Hf2IrPd (C2/m) was studied in BEEF-vdW (remark: doubtful: it includes the strain energy of another functional's geometry), where its ΔEf equals -0.81 eV per atom.